LiSrP<sub>3</sub>O<sub>9</sub> in P-1 was studied in r²SCAN, where its average QTAIM atomic volume of Li equals 3.4 Å3, its average QTAIM atomic volume of Sr equals 16.4 Å3, its average QTAIM atomic volume of P equals 2.9 Å3 and its average QTAIM atomic volume of O equals 16.3 Å3.